Task: estimate the ωB97M-V/SMD//B3LYP-D4 result for the second transition state of F⁻ attack on the GeSn model cluster GeH2(OH)-SnH3 in aqueous solution (Ge–Sn cleavage pathway) (3 further explicit waters, etchant at 1 mol/L, direct path with no adduct; at this point: Ge-O forms and H transfer).
Answer: charge of the central Ge in Knizia's intrinsic atomic orbital scheme 1.20 e, IAO charge on the leaving Sn 0.20 e and Wiberg index for the partially formed Ge-O bond 0.39

Task: estimate the ωB97M-V/SMD//B3LYP-D4 result for the second transition state in the aqueous cleavage of the Ge-H bond of GeH2(SiH3)-H (a cluster model of SiGe) by OH⁻ (3 further explicit waters, etchant at 1 mol/L, direct path with no adduct; at this point: H transfer).
Answer: charge of the central Ge in Knizia's intrinsic atomic orbital scheme 0.64 e and IAO charge on the leaving H -0.46 e